Simulation summary

Calculations on the etch step (*O)2SiF2 + HF(g) + NH3(g) → (*O)SiF3 + *OH + NH3(g) (HF breaking the Si-O back bond, with NH3 as the proton's relay; once the site has reacted with 1 HF) on α-SiO2 (quartz) (10-10) with 7.6 vicinal Si–OH per nm² (1.31 nm² slab model) with HSE06-D3(BJ)//r2SCAN+rVV10 with a CCSD(T) cluster correction (remark: r2SCAN+rVV10 missed its lab check on barriers; a better way to the gas may need less; a lower path may exist; a proton is already shared or passed in the adsorbed state) yield an overall barrier (largest rise from any state to a later one, desorption included) of 1.46 eV. Calculations on an isolated HfO2(010) slab of 6 cation layers cleaved from the bulk polar orthorhombic Pmn21 phase (indexing cell 3.4 Å × 5.1 Å × 3.8 Å, H2O uptake of 2 per 26 Å² per side) with r2SCAN+rVV10 (remark: not checked against measurements) yield an effective coordination number in cation layer 1 (counted from the surface, mean of both faces) of 6.7, an effective coordination number in cation layer 2 (counted from the surface, mean of both faces) of 6.6 and an effective coordination number in cation layer 3 (counted from the surface, mean of both faces) of 6.7.